Simulation summary

| crystal | symmetry | system | functional | remark | result |
|---|---|---|---|---|---|
| an isolated pair of neutral Mg and Sn atoms | - | lowest electronic state found, relative to the separate atoms | scalar-relativistic Hartree-Fock | not checked against measurements | V(r = 1.8 Å) 6.090 eV; V(r = 2 Å) 2.765 eV; V(r = 2.2 Å) 0.938 eV; V(r = 2.4 Å) 0.005 eV |
| Ti(C6H6)(NH3)* dissociation into Ti(NH3)* and C6H6* on the N/Ti-terminated TiN(100) surface | - | - | harmonic transition-state theory on r2SCAN+rVV10//rev-vdW-DF2 | the same calculation in rev-vdW-DF2 missed its lab check on barriers | log10 of the rate constant of the forward reaction in s⁻¹ at 200 °C -4.6; log10 of the rate constant of the forward reaction in s⁻¹ at 300 °C -1.0; log10 of the rate constant of the forward reaction in s⁻¹ at 400 °C 1.5; log10 of the reverse rate constant in s⁻¹ at 300 °C, per site at unit coverages 13.1 |
| rhombohedral bismuth telluride | R-3m | fluorine in an interstitial position, with the pure elements as reservoirs | HSE06 | a lower state may be missing; not checked against measurements | midgap formation energy -1.91 eV; most stable charge state with the Fermi level at midgap -1 e; defect formation energy of the +1 charge state for EF at the valence band edge -2.06 eV; defect formation energy of the -1 charge state for EF at the valence band edge -1.50 eV |
| 2H-tungsten diselenide | P6_3/mmc | hydrogen in an interstitial position, 2H polytype, at the measured lattice, charge +1, D3h symmetry, local vibrational mode: the 2nd highest of 2 | r2SCAN | - | proportion of the vibrational mode's kinetic energy localised on the hydrogen of the defect 0.99; vibration angle of the defect's H atom with respect to the c-axis 0 ° |